Computed values

CCSD(T)//ωB97X-D3(BJ) predicts that e + Ru(CO)(N₂) → CO + Ru(N₂)+ + 2e (dissociative ionization, gas phase) (remark: not checked against measurements; a large triples correction) has a thermochemical threshold energy at 0 K of 9.21 eV.